According to HSE06+D3(BJ), ordered ZrS1.5Te0.5 (Pm, no. 6) has a formation enthalpy of -1.64 eV atom⁻¹.
According to RPA@r2SCAN, ordered NaTaSe0.5S1.5 (P3m1, no. 156) has a formation enthalpy of -1.36 eV atom⁻¹.
According to SOGGA, ClH4Rb5 (Immm, no. 71) has a formation enthalpy of -0.50 eV atom⁻¹.
At the LDA level, ordered Ge0.2Si0.8C (P3m1, no. 156) shows a formation enthalpy of -0.13 eV atom⁻¹.